We ran DFT (r2SCAN) on the scandium zirconium indium nitride ScZr2InN [P4/mmm] and found that its D(E_F) is 0.59 per eV per atom.